Computed values

| Formula | Space group | System | Theory | Remark | Zero-charge potential computed with the r²SCAN functional [V] | Cdl (r2SCAN) [μF/cm²] |
|---|---|---|---|---|---|---|
| HgSb2 | P-3m1 | - | r2SCAN meta-GGA | on (0001) | -0.45 | 13.0 |
| Pd3Te4 | C2/m | face: (2 0 -1) | r2SCAN meta-GGA | on (20−1) | 0.20 | 12.6 |
| TiRu4Al3 | I4/mmm | face: (1 1 4) | r2SCAN meta-GGA | on (114) | -0.29 | 21.5 |
| BiIn3Te2 | I4/mmm | - | r2SCAN meta-GGA | on (110) | -0.41 | 13.7 |
| shandite-type Pd3Tl2S2 | - | - | r2SCAN meta-GGA | on (0001) | -0.15 | 13.9 |